First-principles data

PET-MAD-S 1.6 (machine-learned potential) predicts that TaPtCuZn (#216) (remark: without LO-TO splitting) has a maximum zone-center phonon frequency (no LO-TO splitting) of 174 cm^-1.
PET-OMat-S+D3(BJ) (machine-learned potential) predicts that Bi$_{2}$Sb$_{2}$S$_{3}$Te$_{3}$ (#6) (remark: without LO-TO splitting) has a maximum zone-center phonon frequency (no LO-TO splitting) of 256 cm^-1.
SevenNet-0 (machine-learned potential) predicts that RbAgI$_{2}$ (#119) (remark: without LO-TO splitting) has a maximum zone-center phonon frequency (no LO-TO splitting) of 80 cm^-1.
GGA-PBEsol gives Tl2CrF6 (P-3m1) (remark: without LO-TO splitting) a maximum zone-center phonon frequency (no LO-TO splitting) of 568 cm^-1.
PET-MAD-S 1.6 (machine-learned potential) predicts that CaRuAsF (#129) (remark: without LO-TO splitting) has a maximum zone-center phonon frequency (no LO-TO splitting) of 297 cm^-1.
GGA-PBEsol gives HfZrCSi (#123) (remark: without LO-TO splitting) a maximum zone-center phonon frequency (no LO-TO splitting) of 477 cm^-1.
GGA-PBEsol predicts that tetragonal BaGe2PdSi (I4mm) (remark: without LO-TO splitting) has a maximum zone-center phonon frequency (no LO-TO splitting) of 283 cm^-1.
GGA-PBEsol predicts that Nb$_{2}$MnPd (#123) (remark: without LO-TO splitting) has a maximum zone-center phonon frequency (no LO-TO splitting) of 238 cm^-1.
GGA-PBEsol predicts that Ta$_{3}$Ni$_{4}$ (#139) (remark: without LO-TO splitting) has a maximum zone-center phonon frequency (no LO-TO splitting) of 247 cm^-1.
GGA-PBEsol predicts that Pd$_{3}$Ag$_{4}$ (#71) (remark: without LO-TO splitting) has a maximum zone-center phonon frequency (no LO-TO splitting) of 199 cm^-1.
SevenNet-0 (machine-learned potential) predicts that Sc$_{3}$Ru$_{3}$Ge$_{2}$Si (#189) (remark: without LO-TO splitting) has a maximum zone-center phonon frequency (no LO-TO splitting) of 369 cm^-1.
GGA-PBEsol predicts that Ti$_{3}$TaRu$_{4}$ (#123) (remark: without LO-TO splitting) has a maximum zone-center phonon frequency (no LO-TO splitting) of 350 cm^-1.